Q: What does HSE06 give for CoPdNi₂ (space group No. 123) (remark: doubtful: it relaxed to a cell whose proportions differ from the given one's by over 8%)?
A: The net spin moment is 1.1 μB/atom.

Task: estimate the PBEsol+SOC result for GdNiAs (space group No. 194).
Answer: net spin moment 2.3 μB/atom

Q: What does PBEsol give for NiSiO₃ (space group No. 161)?
A: The net spin moment is 0.4 μB/atom.

Task: estimate the PBEsol result for NbRu₃Co₂ (space group No. 187).
Answer: net spin moment 0.4 μB/atom

Q: What does HSE06 give for Li₂ReBr₆ (space group No. 148) (remark: not the ground state)?
A: The net spin moment is 0.3 μB/atom.

Q: What does PBEsol give for NiCu (space group No. 141) (keeping the AuCu lattice)?
A: The net spin moment is 0.2 μB/atom.

Q: What does optB88-vdW give for Mn₂CoPt₉ (space group No. 164) (remark: not the ground state)?
A: The net spin moment is 0.9 μB/atom.

Q: What does LDA (VWN) give for Co₃Si (space group No. 221)?
A: The net spin moment is 0.3 μB/atom.

Q: What does WC give for WCo₂ (space group No. 71)?
A: The net spin moment is 0.3 μB/atom.

Q: What does r2SCAN+rVV10 give for Pb2MnO2Cl2 (space group I4/mmm)?
A: The net spin moment is 0.7 μB/atom.

Q: What does mTASK give for FeO₂ (space group No. 102)?
A: The net spin moment is 0.0 μB/atom.

Task: estimate the optB86b-vdW result for Mn₃Mo (space group No. 71).
Answer: net spin moment 0.8 μB/atom

Q: What does r2SCAN give for BaSrCaFeS₆ (space group No. 216)?
A: The net spin moment is 0.4 μB/atom.

Task: estimate the r2SCAN+SOC result for Ba₂OsBiO₆ (space group No. 148) (at p = 6 GPa) (remark: not the ground state).
Answer: net spin moment 0.3 μB/atom

Task: estimate the WC result for MnRuNiAl (space group No. 216).
Answer: net spin moment 1.0 μB/atom

Q: What does r2SCAN give for HfTi2Li3 (space group P4/mmm)?
A: The net spin moment is 0.3 μB/atom.